{"formula": "iron nickel boride FeNiB2", "sg": "Amm2", "xc": "GGA-PBEsol", "density [g/cm³]": 7.284, "mean distance to the nearest neighbour [Å]": 1.951, "lattice constant a [Å]": 2.991, "lattice constant b [Å]": 2.854, "lattice constant c [Å]": 7.271, "mean distance from Ni to its 7 nearest neighbours [Å]": 2.120}
{"formula": "AuCuPd intermetallic", "sg": "P2/c", "case": "2/2 SL", "xc": "GGA-PBEsol", "density [g/cm³]": 14.01, "mean distance to the nearest neighbour [Å]": 2.629, "lattice constant a [Å]": 6.624, "lattice constant b [Å]": 5.514, "lattice constant c [Å]": 4.765, "β of the conventional cell [°]": 90.36}